Q: What does LAK ΔSCF on r2SCAN geometries give for a Ga atom (neighbours O at 1.82, 1.83, 1.90, 2.15 and 2.26 Å; nearest metal Ga at 2.90 Å) in amorphous In-Ga mixed oxide with a molar In-to-Ga ratio of 1:5 (pristine structure from quench run 7) (remark: not checked against measurements; a learned potential made the glass)?
A: The core-level Ga 2p binding-energy shift (relative to its element's mean in the defect-free film) is 0.28 eV.

Task: estimate the TASK result for a substitutional Sb at a Si dangling-bond site with two C and one N back bonds near the nitrided SiO2/4H-SiC(11-20) interface (d = 0.7 Å into 4H-SiC from interface 1) (remark: one site in one model; one charge is only metastable; the same calculation in HSE06 missed its lab check).
Answer: transition level above valence band of 4H-SiC (0/-1) 3.62 eV

Task: estimate the LAK ΔSCF on r2SCAN geometries result for an O atom (bonded to 1 Si at 1.57 Å and 1 La at 2.24 Å with an angle of 120°; bonded to the added La; 3.5 Å into the amorphous SiO2 from the electrode's outer plane) at La on Si's site (3.9 Å into the amorphous SiO2 from the electrode's outer plane) in a stack of Mo(110)–amorphous SiO2–Mo(110) junction with O added at an areal density of 1.8 nm⁻² (remark: atoms' shifts narrowly missed their lab check; one small model of the interface; the stack has a lower, rebuilt form; includes a wider rearrangement of the stack; atoms move off their sites).
Answer: core-level O 1s binding-energy shift (relative to the same atom without the defect) -2.54 eV

Task: estimate the ωB97M-V//r2SCAN+rVV10 result for CO2 adsorbed on Si(100)-(2×1), with one F on each dimer atom (coverage 0.85 per nm², reacted: 1 of its O on 1 Si, its C on 1 Si, inserted into a surface bond, and in the surface 1 Si-Si bond opened) (remark: not checked against measurements; other products may be lower).
Answer: reactive adsorption energy from the gas (negative if exothermic) -0.70 eV

Task: estimate the DD-r2SCAN result for boron on a lattice site next to sulfur on a lattice site in diamond-cubic Ge (space group No. 227) (net spin moment: 0 μB for charge +1, 1 μB for charge 0).
Answer: transition level above valence band (+1/0) 0.29 eV and transition level below conduction band (+1/0) 0.41 eV

Q: What does binary-encounter-Bethe (BEB) theory on G0W0 levels//ωB97X-D3(BJ) give for gaseous CF3COF (name: trifluoroacetyl fluoride) (remark: not checked against measurements)?
A: The total electron-impact ionization cross section at 15 eV is 0.0729 Å², the total electron-impact ionization cross section at 20 eV is 0.895 Å², the total electron-impact ionization cross section at 30 eV is 3.44 Å², the total electron-impact ionization cross section at 50 eV is 6.53 Å², the total electron-impact ionization cross section at 70 eV is 7.93 Å² and the total electron-impact ionization cross section at 100 eV is 8.63 Å².

Task: estimate the r2SCAN-D4/SMD//B3LYP-D4 result for Hf-N cleavage by aqueous OH⁻ etchant on surface-oxidized Hf nitride (surface cluster model HfF3-NHHf(OH)3) (microsolvated by 3 additional H2O, c(etchant) = 1 mol/L, bond hydrolysis) (remark: this method missed its lab check; the change with temperature is unreliable; the metal has fewer neighbors than in many solids, so may react far more easily than its film; the metal may hold too few waters; ωB97M-V's barriers on metals are below measured ones; forms with a further bridge, which can be much lower, were left out).
Answer: log10 of the Eyring rate per bond in s⁻¹ (80 °C, 1 mol/L of etchant) 1.1

Q: What does r2SCAN on r2SCAN+rVV10 geometries give for a surface Si atom (bonded to O and 3 N, and to O of the adsorbate; 2.0 Å below the adsorbate-free surface's top heavy atom) beside intact adsorbed butanal on amorphous Si2N2O slab with 1.7 NH2/nm², 3.4 OH/nm² and 3.4 NH/nm² on its surface (adsorption density 0.85 nm⁻²) (remark: one small patch, and a learned potential made the glass; the surface is metastable, as it has a lower form)?
A: The Bader charge of Si (ground state) is 3.13 e and the Bader charge of Si (with the core hole, counting its charge) is 3.07 e.

Q: What does DFT-LDA give for a NaCl-type SrO–BaO superlattice with (111) orientation (R-3m symmetry, 3/1 cation layers per period, zero-stress geometry, a ≤ b ≤ c in pseudocubic notation, single-domain state at constant strain and 0 K) (remark: not checked against measurements)?
A: The lowest principal static permittivity is 24.0, the middle principal static permittivity is 26.2 and the highest principal static permittivity is 26.2.

Q: What does r2SCAN+rVV10 give for one Ca atom on free-standing monolayer 1H-MoS2 with Re in place of one Mo (at the transition state for passing through)?
A: The distance from the sheet's mid-plane is 0.00 Å, the Bader charge of Ca is 1.22 e, the Hirshfeld moment of Ca is 0.11 μB, the net spin moment is 1 μB, the shortest Ca-Re distance is 2.44 Å and the shortest Ca-S distance is 2.46 Å.

Task: estimate the r²SCAN result for a freestanding 0.97-nm-diameter nanowire oriented along the [2-1-10] direction of VSi2 (space group No. 180) (27-atom V9Si18 repeat unit) (remark: this method missed its lab check on elements' work functions; partly reconstructed from the ideal cut; magnetic here, unlike the bulk, perhaps spuriously).
Answer: work function 4.47 eV

Task: estimate the r²SCAN result for an O atom (bonded to 2 In and 1 Ga; to 1 In and 2 Ga without the defect; 2.34 Å from the defect) at an O vacancy (charge +2; the missing O was bonded to 2 In and 1 Ga; nearest metals In at 2.3 Å, Ga at 2.7 Å, In at 2.8 Å, Ga at 3.1 Å and Ga at 3.3 Å) in amorphous In-Ga-Zn oxide (In:Ga:Zn = 1:4:1) (remark: such values missed their lab check; a learned potential made the glass).
Answer: quadrupole coupling C_Q of ¹⁷O 3.99 MHz and field-gradient asymmetry η 0.46

Q: What does r2SCAN+rVV10//rev-vdW-DF2 give for the reaction CH3CH(CH3)CH3* → CH3CH(CH2)CH3* + H* on Al-terminated D023-ZrAl3(110) (remark: not checked against measurements)?
A: The reaction energy (each species adsorbed separately) is 0.19 eV.

Task: estimate the PBE0-D3(BJ)//ωB97X-D3(BJ) result for the reactant complex of the gas-phase ligand exchange MoO(CH3)2Cl2 + Al(CH3)3 → MoO(CH3)3Cl + Al(CH3)2Cl (singlet) (remark: not checked against measurements).
Answer: enthalpy at 298 K relative to the separated reactants -33.9 kJ/mol

Q: What does r2SCAN+rVV10//rev-vdW-DF2 give for Rh(CH2CHCH2)(CO)2 adsorbed on Si-terminated MnP-type RhSi(011) (axes b < a < c) precovered with 7.6 CH3 per nm² (1.58 nm² cell) (remark: the search may have missed a lower arrangement of the layer; a rough estimate, and no saddle; the path's top lies elsewhere)?
A: The energy to press the molecule through the layer, relative to the gas is 0.38 eV.

Task: estimate the ωB97X-D3(BJ) result for the reactant complex of the gas-phase ligand exchange TaCp(CO)4 + AlH3 → TaH(CO)4 + AlH2Cp (singlet).
Answer: entropy at 298 K and 1 bar relative to the separated reactants -134.4 J/(mol K), O-Al distance (additional bond between the two reactants) 2.09 Å, O-Al Mayer bond order (additional bond between the two reactants) 0.35 and total Hirshfeld charge on the first reactant's atoms 0.25 e

Task: estimate the r2SCAN with semicore states result for an O atom (bonded to 3 In and 1 Zn at 1.95 to 2.44 Å) in amorphous In-Ga-Zn oxide (In:Ga:Zn = 5:1:6) (defect-free, quenched sample 7) (remark: such values missed their lab check; a learned potential made the glass).
Answer: quadrupole coupling C_Q of ¹⁷O 3.89 MHz

Task: estimate the LAK on r2SCAN geometries result for an O atom (neighbours Ga at 1.87 Å (which has 5 O), Ga at 1.92 Å (4 O), In at 2.33 Å (6 O), In at 2.45 Å (6 O); 1.84 Å from the defect) at an O vacancy (charge +2; the missing O was bonded to 3 In and 1 Ga; nearest metals In at 2.1 Å, Ga at 2.4 Å, In at 2.5 Å, In at 2.7 Å and Ga at 3.3 Å) in amorphous In-Ga mixed oxide with a molar In-to-Ga ratio of 3:1 (remark: such values missed their lab check; a learned potential made the glass).
Answer: quadrupole coupling C_Q of ¹⁷O 4.93 MHz and field-gradient asymmetry η 0.32

Q: What does r2SCAN ΔSCF give for an Al atom (bonded to 3 O at 1.81 to 1.83 Å and 1 Mo at 2.70 Å; 2.3 Å into the amorphous Al2O3 from the electrode's outer plane) in a stack of a-Al2O3 with Mo(110) top and bottom electrodes (remark: atoms' shifts narrowly missed their lab check; one small model of the interface; the stack has a lower, rebuilt form; the shift's zero is unsure by a few tenths of an eV; the frozen core made Al's shifts 12% off in test molecules)?
A: The core-level Al 2p binding-energy shift (relative to the mean line 3 to 5.5 Å from the metal in the amorphous Al2O3) is -1.36 eV.

Task: estimate the rev-vdW-DF2 result for Ru(acac)2 adsorbed on Al-terminated RuAl(100) precovered with 13.6 O per nm² (1.61 nm² cell, acac: acetylacetonate) (remark: the surface itself rearranges; the layer rearranges into a lower form than its reference; an adsorbed state may be short-lived; the layer has a lower arrangement that the search missed; the search may have missed a lower arrangement of the layer; may include a further rebuilding of the surface).
Answer: shortest bond from adsorbate Ru to surface Al 2.88 Å, shortest bond from adsorbate O to surface Al 1.83 Å, longest C-C bond length within the adsorbate 1.50 Å, longest Ru-O bond length within the adsorbate 2.12 Å, longest C-O bond length within the adsorbate 1.34 Å and longest Ru-C bond length within the adsorbate 2.19 Å

Task: estimate the r2SCAN+rVV10 result for the reaction NH2(g) + H* → NH3(g) (abstraction by a radical) at a surface C atom on diamond(111):H (0.88 nm² supercell).
Answer: zero-point correction to the activation barrier (from the adsorbed state) -0.08 eV, zero-point correction to the transition-state energy (relative to the separated reactants) -0.04 eV, zero-point correction to the adsorption energy before reaction 0.05 eV and zero-point correction to the reaction energy (from the separated reactants to the separated products) 0.07 eV

Task: estimate the r²SCAN result for an O atom (bonded to 2 Ga and 1 Zn; 3.12 Å from the defect) at an O vacancy holding one H (charge -1; as H on metal; the missing O was bonded to 1 Ga and 3 Zn; nearest metals Zn at 1.3 Å, Ga at 1.7 Å, Zn at 2.0 Å, Zn at 2.1 Å and Zn at 3.2 Å) in amorphous Ga-Zn mixed oxide with a molar Ga-to-Zn ratio of 1:2 (remark: not checked against measurements; a learned potential made the glass; it may ionize in a larger cell; metals trap two of the electrons, and in HSE06 such forms are almost never as stable as charge +1; without the cell's charged background, about 0.2 eV higher per unit of positive charge; with the core hole its sign may differ).
Answer: initial-state O 1s binding-energy shift (relative to its element's mean in the defect-free film) -0.04 eV and initial-state O 1s binding-energy shift (relative to the same atom without the defect) -0.13 eV

Q: What does ωB97M-V//ωB97X-D3(BJ) give for the product complex of the gas-phase ligand exchange Al(CH3CH(CH3)O)(CH3)2 + GeH4 → AlH(CH3)2 + GeH3OCH(CH3)2 (singlet) (remark: not checked against measurements)?
A: The enthalpy at 298 K relative to the separated reactants is 18.8 kJ/mol.

Task: estimate the DD-PBE0 on HSE06 geometries result for a strontium substitutional on hafnium next to a tungsten substitutional on hafnium in monoclinic HfO2 (space group No. 14) (charge -1, spin 1/2, about C1 symmetry, nucleus: O with 3 Hf at 2.08 to 2.37 Å, 1 W at 2.23 Å and 1 O at 2.33 Å, 2.23 Å from the atom with the most spin).
Answer: isotropic ¹⁷O hyperfine coupling a -1.51 MHz, axial ¹⁷O hyperfine coupling b (A∥ = a + 2b) -3.11 MHz, quadrupole coupling eQVzz/h of ¹⁷O -2.07 MHz and net spin on the atom (in its Voronoi cell) 0.025 electrons

Task: estimate the ωB97M-V//ωB97X-D3(BJ) result for the homogeneous gas-phase protolytic reaction between SiCl4 and HBr producing SiBrCl3 and HCl (remark: this method missed its lab check on activation energies).
Answer: activation enthalpy at 298 K (from separated reactants, singlet path) 171.9 kJ/mol

Task: estimate the HSE result for a near-interface Si vacancy bearing 2 H atoms in the Si2N2O/Si(001) stack (3.5 angstroms inside the silicon from interface 1) (remark: one site in one model; shallow levels aren't counted; includes a wider rearrangement of the stack; a broken-symmetry spin state).
Answer: stable charge with the Fermi level at the VBM of Si 2 e and stable charge with the Fermi level at the CBM of Si 0.00 e

Task: estimate the transition-state theory on rev-vdW-DF2//r2SCAN+rVV10 result for the reaction N-H* + N-Ti(NH2)3* → (N)2Ti(NH2)2* + NH3 (condensation; following N-H* + TiCl4 → N-TiCl3* + HCl and then N-TiCl3* + NH3 → N-TiCl2(NH2)* + HCl and then N-TiCl2(NH2)* + NH3 → N-TiCl(NH2)2* + HCl and then N-TiCl(NH2)2* + NH3 → N-Ti(NH2)3* + HCl; the grafted Ti is bonded to one NH and one NH2 of the surface) on AlN(10-10) surface with one NH2 bonded to each topmost Al atom and one H to each topmost N atom (cell area 0.93 nm²) (remark: not checked against measurements; the products lie above the transition state).
Answer: log10 of the rate constant of crossing the barrier in s⁻¹ (100 °C) 7.5, log10 of the rate constant of crossing the barrier in s⁻¹ (200 °C) 8.4, log10 of the rate constant of crossing the barrier in s⁻¹ (300 °C) 9.0 and log10 of the rate constant of crossing the barrier in s⁻¹ (400 °C) 9.4

Task: estimate the PBEsol on HSE06 geometries result for a chlorine substitutional on oxygen next to a fluorine interstitial in monoclinic ZrO2 (space group No. 14) (charge -1, spin 1/2, on the O site with 3 Zr at a mean 2.09 Å, about C1 symmetry, nucleus: Zr with 7 O at 2.06 to 2.28 Å, 3.16 Å from the atom with the most spin) (remark: hardly checked against measurements for such a metal; the orbital term is left out, and may be large; the isotropic part lacks core polarization).
Answer: axial ⁹¹Zr hyperfine coupling b (A∥ = a + 2b) -5.42 MHz

Task: estimate the optB88-vdW//rev-vdW-DF2 result for the loss of one H atom from adsorbed H2O2 to the Mo(110) surface, leaving OOH* and H*, at a C6H6 precoverage of 1.7 per nm² (supercell area of 1.75 nm²) (remark: the same calculation in rev-vdW-DF2 missed its lab check on clean surfaces' barriers; only an estimate, as no saddle converged; a reactant or product has no intact minimum).
Answer: energy of the transition state relative to the gas-phase reactant -0.68 eV

Task: estimate the rev-vdW-DF2 result for the band of the N-H stretch of weakly hydrogen-bonded NH bonded to Hf and Si (one mode per cell) at the reacting site after the step N-Hf(NH2)(NEtMe)2* + NH3 → N-Hf(NH2)2(NEtMe)* + HNEtMe (earlier: Hf(NEtMe)4 binds at N-H and loses NEtMe as HNEtMe, then NH3 replaces the grafted group's NEtMe with NH2, releasing HNEtMe) on β-Si3N4(0001) functionalized with NH2 at 6.0/nm² and NH at 6.0/nm² (1.5 nm² surface cell) (remark: the product may have lower forms).
Answer: mean length of the stretching bonds 1.024 Å

Q: What does r2SCAN+rVV10 on rev-vdW-DF2 geometries give for an ordered monolayer of the phosphonic acid C11H26NO3P (R-PO(OH)2 → RPO3H* + ½ H2, R = 11-aminoundecyl) on bare Au(111) substrate (coverage 4.58 molecules nm⁻², 1 per surface cell) (remark: this kind of calculation missed its lab check; such changes were mostly too negative; without the herringbone reconstruction)?
A: The change in work function on coating is -0.98 eV.

Task: estimate the r2SCAN+rVV10 result for adsorbed TaCl5 on bare Ti(0001) (molecular adsorption, coverage 0.84 nm⁻²) (remark: the slab's magnetism is unchecked; the slab's magnetism is probably much exaggerated; at best metastable, as a reacted form is lower in r2SCAN+rVV10).
Answer: work function change on adsorption 0.71 eV and magnitude of the adsorbate's Hirshfeld spin moment 0.71 μB